Within HSE06 on r2SCAN geometries, an O atom (bonded to 1 In, 1 Ga and 1 Zn; to 2 In and 1 Ga without the defect; 2.87 Å from the defect) at an O vacancy holding one H (charge -1; as H on metal; the missing O was bonded to 2 In and 1 Zn; nearest metals Zn at 1.8 Å, In at 2.3 Å, In at 2.3 Å, Ga at 3.2 Å and Ga at 3.7 Å) in a-InGaZnO$_4$ (low density, 4.75 g/cc) (remark: such values missed their lab check; a learned potential made the glass; metals trap two of the electrons, and in HSE06 such forms are almost never as stable as charge +1; the sign means little, as η is near 1) is found to have a NQCC C_Q for ¹⁷O of 5.24 MHz.

An O atom (bonded to 2 Ga and 1 Zn at 1.83 to 2.03 Å) (the lower in coupling of 2 such) in amorphous In-Ga-Zn oxide (In:Ga:Zn = 1:3:2) (defect-free, quenched sample 1) was studied in HSE06 on r2SCAN geometries (remark: such values missed their lab check; a learned potential made the glass), where its NQCC C_Q for ¹⁷O equals 5.25 MHz.